DFT results

Compound; Functional; Remark; Thermodynamic threshold energy at 0 K [eV]
H atom elimination from PH₂(NH₂) upon gas-phase electron capture to leave the PH(NH₂)⁻ anion; B2GP-PLYP-D3(BJ)//ωB97X-D3(BJ); not checked against measurements; 2.63